Computed values

ordered Ta₀.₅Nb₀.₅P in Pc, sulfur atom occupying a phosphorus lattice site (SP) (next to 4 Nb and 2 Ta), 12.5% S / hybrid DFT (HSE06) / calculated energy separation between the highest filled and lowest empty states 0.000 eV